DFT results

We ran DFT (r2SCAN) on B₂O₆Sr₂Zn in C2/m and found that its density of states effective mass for electrons is 0.49 m0, its effective conduction band density of states (300 K) is 8.7e+18 per cm³, its energy difference between the first and second conduction bands is 0.72 eV, its mh* is 1.5 m0, its hole density-of-states effective mass is 3.5 m0 and its effective density of states at the valence band edge at 300 K is 1.7e+20 per cm³. We ran DFT (r2SCAN) on F₅SrY in P4/mmm and found that its density of states effective mass for electrons is 1.3 m0, its effective conduction band density of states (300 K) is 3.5e+19 per cm³, its energy difference between the first and second conduction bands is 0.68 eV, its mh* is 8.5 m0, its hole density-of-states effective mass is 13 m0 and its effective density of states at the valence band edge at 300 K is 1.1e+21 per cm³. We ran r2SCAN+rVV10 on S₂Se₂SiSr₂ in P2₁/m and found that its density of states effective mass for electrons is 0.83 m0, its effective conduction band density of states (300 K) is 1.9e+19 per cm³, its energy difference between the first and second conduction bands is 0.31 eV, its mh* is 0.81 m0, its hole density-of-states effective mass is 0.94 m0 and its effective density of states at the valence band edge at 300 K is 2.3e+19 per cm³. We ran DFT (r2SCAN) on Ba₆O₁₈W₃Y₂ in R3̄m and found that its density of states effective mass for electrons is 6.7 m0, its effective conduction band density of states (300 K) is 4.3e+20 per cm³, its energy difference between the first and second conduction bands is 0.05 eV, its mh* is 4.1 m0, its hole density-of-states effective mass is 5.2 m0 and its effective density of states at the valence band edge at 300 K is 3e+20 per cm³. When CeRb₂Se₆Sm₂ in C2/m is calculated with r2SCAN+rVV10, the density of states effective mass for electrons is 32 m0, the effective conduction band density of states (300 K) is 4.6e+21 per cm³, the energy difference between the first and second conduction bands is 0.15 eV, the mh* is 1.5 m0, the hole density-of-states effective mass is 3.6 m0 and the effective density of states at the valence band edge at 300 K is 1.7e+20 per cm³. We ran r2SCAN+U on MgO₇P₂V in C2 and found that its density of states effective mass for electrons is 0.57 m0, its effective conduction band density of states (300 K) is 1.1e+19 per cm³, its energy separation to the next conduction band of the same spin is 0.33 eV, its hole density-of-states effective mass is 29 m0, its effective density of states at the valence band edge at 300 K is 4e+21 per cm³ and its E(VB) − E(VB−1) in the spin channel of the valence-band maximum is 0.01 eV. We ran DFT (r2SCAN) on indium fluoride in R3̄c and found that its density of states effective mass for electrons is 0.50 m0, its effective conduction band density of states (300 K) is 9e+18 per cm³, its mh* is 5.8 m0, its hole density-of-states effective mass is 11 m0, its effective density of states at the valence band edge at 300 K is 8.9e+20 per cm³ and its splitting of the top two valence bands is 0.00 eV. When ordered Mg₀.₂Cd₀.₈Se in R3m is calculated with r2SCAN+rVV10, the density of states effective mass for electrons is 0.12 m0, the effective conduction band density of states (300 K) is 1.1e+18 per cm³, the energy difference between the first and second conduction bands is 1.12 eV, the mh* is 1.1 m0, the hole density-of-states effective mass is 2.0 m0 and the effective density of states at the valence band edge at 300 K is 7e+19 per cm³. We ran r2SCAN+rVV10 on Cl₆Rb₂RhTl in Fm3̄m and found that its density of states effective mass for electrons is 5.3 m0, its effective conduction band density of states (300 K) is 3.1e+20 per cm³, its energy difference between the first and second conduction bands is 0.00 eV, its mh* is 3.3 m0, its hole density-of-states effective mass is 9.9 m0 and its effective density of states at the valence band edge at 300 K is 7.8e+20 per cm³. We ran r2SCAN+rVV10 on Cs3Pb2MgBr9 in P-3m1 and found that its density of states effective mass for electrons is 0.38 m0, its effective conduction band density of states (300 K) is 5.8e+18 per cm³, its energy difference between the first and second conduction bands is 0.55 eV, its mh* is 1.1 m0, its hole density-of-states effective mass is 3.4 m0 and its effective density of states at the valence band edge at 300 K is 1.6e+20 per cm³. We ran DFT (r2SCAN) on InIrMg₂O₆ in R3 and found that its density of states effective mass for electrons is 4.6 m0, its effective conduction band density of states (300 K) is 2.5e+20 per cm³, its energy separation to the next conduction band of the same spin is 0.18 eV, its mh* is 7.6 m0, its hole density-of-states effective mass is 9.8 m0 and its effective density of states at the valence band edge at 300 K is 7.7e+20 per cm³. When Tl3Sr2PaS6 in C2/m is calculated with r2SCAN+rVV10, the density of states effective mass for electrons is 15 m0, the effective conduction band density of states (300 K) is 1.5e+21 per cm³, the energy difference between the first and second conduction bands is 0.02 eV, the mh* is 0.69 m0, the hole density-of-states effective mass is 0.74 m0 and the effective density of states at the valence band edge at 300 K is 1.6e+19 per cm³.